Calculated properties

Formula & Space group & Case & Functional & Result \\
\hline
W$_{2}$VSi$_{6}$ & I4/mmm, tetragonal & substitutional Nb on the vanadium site, 1/4 substitution & HSE & substitution energy E$_{sub}$ 0.0 eV \\
KCdCl3 & Imma & - & HISS+SOC & calculated widest DOS gap near the Fermi level E$_{F}$ 4.428 eV; calculated E$_{LUMO}$ − E$_{HOMO}$ 4.428 eV \\
Bi$_{2}$Si$_{3}$O$_{9}$ & P6$_{3}$/m, hexagonal & substitutional Nb on the Bi site, 1/4 substitution & SCAN+rVV10 & calculated widest DOS gap near the Fermi level E$_{F}$ 2.456 eV; calculated E$_{LUMO}$ − E$_{HOMO}$ 0.000 eV \\
AlCuMg$_{2}$ & P6$_{3}$/mmc, hexagonal & (11-20) slab, 10.9 Å slab & r²SCAN & electronic density of states near the Fermi level (within about 0.2 eV) 0.315 states/eV per atom \\
Au3Ag2In3 & C2/m & Sn substituting for In (next to 4 Ag and 6 Au), 1 in 9 & HSE & electronic density of states near the Fermi level (within about 0.4 eV) 0.260 states/eV per atom \\
fergusonite lutetium orthoniobate & - & - & GGA-PBEsol & formation enthalpy -3.2 eV/atom \\
Pt2Pd3Cu & P4/mmm & - & GGA-PBEsol & electronic density of states near the Fermi level (within about 0.4 eV) 1.317 states/eV per atom \\
Ga$_{2}$CuV & P4/mmm, tetragonal & neutral vacant Ga site, supercell size: 32 atoms & GGA-PBEsol & electronic density of states near the Fermi level (within about 0.4 eV) 0.472 states/eV per atom \\